HSE06 on r²SCAN+rVV10 geometries gives HfO2:Ce (Pca2₁, Ce on 6.25% of cation sites) (clamped to the polar phase's (111) plane at -1% biaxial strain, in its own lowest orientation, one quasi-random Hf30Ce2O64 cell) (remark: not checked against measurements) an energy referenced to the polar Pca21 film of 0.0 meV per formula unit. r²SCAN predicts that monoclinic (P21/c) Hf0.5Zr0.5O2 (clamped to the polar phase's (001) plane at 0% biaxial strain, in its own lowest orientation, one quasi-random Hf16Zr16O64 cell) (remark: not checked against measurements) has an energy referenced to the polar Pca21 film of -48.2 meV per formula unit. r²SCAN+rVV10 gives titanium-doped o-HfO2 (Pbcn), dopant content 6.25% of cation sites (clamped to the polar phase's (111) plane at +2% biaxial strain, in its own lowest orientation, one quasi-random Hf30Ti2O64 cell) (remark: not checked against measurements) an energy referenced to the polar Pca21 film of 34.9 meV per formula unit. r²SCAN predicts that non-polar orthorhombic (Pbcn) HfO2 with Ba on 3.12% of the cation sites and compensating vacancies on 1.56% of the O sites (clamped to the polar phase's (001) plane at 0% biaxial strain, in its own lowest orientation, one quasi-random Hf31BaO63 cell) (remark: not checked against measurements) has an energy referenced to the polar Pca21 film of 44.8 meV per formula unit. HSE06 on r²SCAN+rVV10 geometries gives tetragonal (P42/nmc) Hf0.5Zr0.5O2 with Ga on 6.25% of the cation sites and compensating vacancies on 1.56% of the O sites (clamped to the polar phase's (001) plane at -3% biaxial strain, in its own lowest orientation, one quasi-random Hf15Zr15Ga2O63 cell) (remark: the same calculation in r2SCAN+rVV10 missed its lab check) an energy referenced to the polar Pca21 film of -23.7 meV per formula unit. HSE06 on r²SCAN+rVV10 geometries predicts that antipolar orthorhombic (Pbca) Hf0.5Zr0.5O2 with Si on 6.25% of the cation sites (clamped to the polar phase's (111) plane at -1% biaxial strain, in its own lowest orientation, one quasi-random Hf15Zr15Si2O64 cell) (remark: not checked against measurements) has an energy referenced to the polar Pca21 film of 21.8 meV per formula unit. r²SCAN+rVV10 predicts that the tetragonal polymorph of ZrO2 (P42/nmc) with germanium replacing 6.25% of the host cations (clamped to the polar phase's (001) plane at +1% biaxial strain, in its own lowest orientation, one quasi-random Zr30Ge2O64 cell) (remark: this method missed its lab check; the tetragonal cell is distorted, and is tetragonal only on average) has an energy referenced to the polar Pca21 film of -10.9 meV per formula unit. r²SCAN+rVV10 predicts that tetragonal (P42/nmc) ZrO2 with Mg on 3.12% of the cation sites and compensating vacancies on 1.56% of the O sites (clamped to the polar phase's (111) plane at +2% biaxial strain, in its own lowest orientation, one quasi-random Zr31MgO63 cell) (remark: this method missed its lab check; the tetragonal cell is distorted, and is tetragonal only on average) has an energy referenced to the polar Pca21 film of 4.8 meV per formula unit. LDA predicts that the P21/c monoclinic phase of HfO2 with Sr dopants at 3.12% of cation sites and charge-neutralizing O vacancies at 1.56% of sites (clamped to the polar phase's (001) plane at +1% biaxial strain, in its own lowest orientation, one quasi-random Hf31SrO63 cell) (remark: not checked against measurements) has an energy referenced to the polar Pca21 film of -36.2 meV per formula unit. r²SCAN+rVV10 predicts that Mg-doped antipolar orthorhombic Pbca HfO2 with 3.12% Mg on the cation sites and 1.56% charge-compensating O vacancies on the O sites (clamped to the polar phase's (001) plane at -2% biaxial strain, in its own lowest orientation, one quasi-random Hf31MgO63 cell) (remark: not checked against measurements) has an energy referenced to the polar Pca21 film of -48.6 meV per formula unit. LDA predicts that tetragonal (P42/nmc) HfO2 (clamped to the polar phase's (011) plane at -3% biaxial strain, in its own lowest orientation) (remark: the same calculation in r2SCAN+rVV10 missed its lab check; the tetragonal cell is distorted, and is tetragonal only on average) has an energy referenced to the polar Pca21 film of -37.6 meV per formula unit. r²SCAN+rVV10 predicts that antipolar orthorhombic (Pbca) Hf0.5Zr0.5O2 with Y on 6.25% of the cation sites and compensating vacancies on 1.56% of the O sites (clamped to the polar phase's (111) plane at 0% biaxial strain, in its own lowest orientation, one quasi-random Hf15Zr15Y2O63 cell) (remark: not checked against measurements) has an energy referenced to the polar Pca21 film of -12.7 meV per formula unit.